Calculated properties

strontium tin phosphide (Sr₅Sn₂P₆) (Pbam, No. 55) was studied in r2SCAN+rVV10, where its shear modulus equals 30 GPa and its modulus of elasticity in tension equals 76 GPa. Within r²SCAN, CaAl2O4 (P21/m) is found to have a net magnetization of 0.00 μB/atom. VNaK₂OF₅ (I4mm, No. 107) was studied in harmonic phonons (r2SCAN+U, with PBEsol+U's Born charges), where its lowest ω_opt(Γ) (r2SCAN+U, < 0 if imaginary) equals 23 cm-1, its max. phonon frequency at q = 0 (r2SCAN+U, without NAC) equals 938 cm-1, its lowest phonon frequency at cell-doubling wave vectors (r2SCAN+U, negative if imaginary) equals 31 cm-1, its largest imaginary phonon frequency (r2SCAN+U, reported as negative, 0 if none) equals 0 cm-1, its highest lattice vibrational frequency from r2SCAN with a Hubbard U correction equals 983 cm-1 and its centroid of the r2SCAN+U phonon DOS equals 256 cm-1. magnesium mercury cadmium selenide (MgHgCd₂Se₄) (I4̄2m, No. 121) was studied in strained cells' stresses (r2SCAN+rVV10), where its P-wave modulus M as provided to AMSET equals 72 GPa.